First-principles data

Q: What does r²SCAN+rVV10 give for CuSiBS4 in I-4, No. 82?
A: The energy of formation is -0.5 eV per atom.

Q: What does r²SCAN+rVV10 give for LiOH in P4/nmm, No. 129?
A: The energy of formation is -1.7 eV per atom.
In experiments on it, the formation enthalpy is -484.9 kJ/mol (tetragonal, 298 K).

Q: What does r²SCAN give for SrPdP in P2_1/c, No. 14?
A: The energy of formation is -1.0 eV per atom.

Task: estimate the r²SCAN+rVV10 result for Pt2Cd3 in P-3m1, No. 164.
Answer: energy of formation -0.3 eV per atom

Task: estimate the r²SCAN result for monoclinic LiErO2.
Answer: energy of formation -3.2 eV per atom

Q: What does r²SCAN+rVV10 give for LiSbF6 in R-3, No. 148?
A: The energy of formation is -2.8 eV per atom.

Q: What does GGA-PBE give for LaPt in Cmcm, No. 63?
A: The energy of formation is -1.2 eV per atom.
Measurements on it find a formation enthalpy of -199 kJ/mol (298 K, high temperature calorimetry).

Task: estimate the HSE06+D3 result for ZrZnPN in P3m1, No. 156.
Answer: energy of formation -0.9 eV per atom

Q: What does r²SCAN give for Na3TaO4 in C2/c?
A: The energy of formation is -2.5 eV per atom.

Task: estimate the r²SCAN+rVV10 result for Ba2PbB6O12 in R-3.
Answer: energy of formation -2.7 eV per atom

Q: What does r²SCAN give for Cu5Hg2Ga5Cl24 in P2?
A: The energy of formation is -1.0 eV per atom.

Task: estimate the r²SCAN result for SrNi2 in Fd-3m.
Answer: energy of formation 0.1 eV per atom

Task: estimate the r²SCAN result for Sr3Pd2As3 in Cmcm, No. 63.
Answer: energy of formation -1.1 eV per atom

Task: estimate the r²SCAN+rVV10 result for SrTh4N5 in P4/nmm.
Answer: energy of formation -1.7 eV per atom

Task: estimate the r²SCAN result for SrLu11Ir12 in P4/mmm.
Answer: energy of formation -0.9 eV per atom

Q: What does r²SCAN give for Ni3OsIr4 in P-4m2, No. 115?
A: The energy of formation is 0.1 eV per atom.

Q: What does r²SCAN+rVV10 give for WO3 in P6_3cm, No. 185?
A: The energy of formation is -2.3 eV per atom.
Experiment gives WO3 (P21/c) a formation enthalpy of -847.9 kJ/mol (298 K).

Task: estimate the r²SCAN+rVV10 result for CsHf3Sb2 in P4/mmm, No. 123.
Answer: energy of formation -0.5 eV per atom

Task: estimate the r²SCAN result for Sr2Ca9O11 in C2/m, No. 12.
Answer: energy of formation -3.2 eV per atom

Q: What does r²SCAN give for Zr5Ga2Si in I4/mcm, No. 140?
A: The energy of formation is -0.7 eV per atom.

Task: estimate the r²SCAN+rVV10 result for LiGaGe in F-43m, No. 216.
Answer: energy of formation -0.3 eV per atom

Q: What does r²SCAN give for L10 AgAu in P4/mmm, No. 123?
A: The energy of formation is -0.1 eV per atom.
In the lab, Ag0.5Au0.5 (alloy, Fm-3m) shows a formation enthalpy of -0.95 kcal/mol (solid solution).

Q: What does r²SCAN give for VNi2Pd4Pt3 in P4/mmm, No. 123?
A: The energy of formation is -0.2 eV per atom.

Task: estimate the r²SCAN result for NiZrS2 in P2/m, No. 10.
Answer: energy of formation -1.3 eV per atom